Crystal	Space group	System	Functional	Remark	Voronoi spin population of the atom [electrons]	Integrated d spin density inside the atomic PAW sphere [electrons]
hafnium(IV) oxide (HfO2)	Pca21	O-Si pair (O_i–Si_Hf), charge +1, spin 1/2, about C1 symmetry, nucleus: Hf with 8 O at 2.03 to 2.87 Å, 2.87 Å from the atom with the most spin	HSE06	the electron may be partly the host's own	0.000	-0.001